Calculated properties

r2SCAN gives BaCaSiO4 [P21/m] a C<sub>11</sub> of 120 GPa, a C<sub>12</sub> of 32.2 GPa, a C<sub>13</sub> of 59.2 GPa, a C<sub>22</sub> of 104 GPa, a C<sub>23</sub> of 42.6 GPa and a C<sub>33</sub> of 170 GPa. r2SCAN+rVV10 predicts that Sb6 Sc1 Y5 [C2/m] has a C<sub>44</sub> of 55.9 GPa, a C<sub>55</sub> of 55.8 GPa, a C<sub>66</sub> of 41.5 GPa, a C<sub>15</sub> of -20.0 GPa, a C<sub>25</sub> of 19.9 GPa and a C<sub>35</sub> of -0.1 GPa.